First-principles data

an O vacancy with 2 N in place of 2 O beside it near the interface of amorphous SiO₂ on amorphous InGaZnO₄ (6.4 angstroms inside the InGaZnO₄ (amorphous) from interface 1) was studied in TASK (remark: one site in one model; one charge is only metastable; the defect moves or rebonds away from this site; a nearby site is lower; a lower state of another sort isn't counted; includes a wider rearrangement of the stack; an unsure charge correction; the same calculation in HSE06 missed its lab check), where its defect level (+5/+4) above EV of a-InGaZnO₄ equals 3.56 eV.
Within HSE06, defect complex of N_O and H near the interface of amorphous Al₂O₃ on amorphous InGaZnO₄ (2.5 angstroms inside the InGaZnO₄ (amorphous) from interface 1) (remark: one site in one model; one charge is only metastable; the glass itself may hold the carrier; the passivant doesn't stay bonded at the defect; includes a wider rearrangement of the stack; an unsure charge correction; its depth differs with its charge; this method missed its lab check) is found to have a defect level (+4/+3) above EV of a-InGaZnO₄ of 2.78 eV.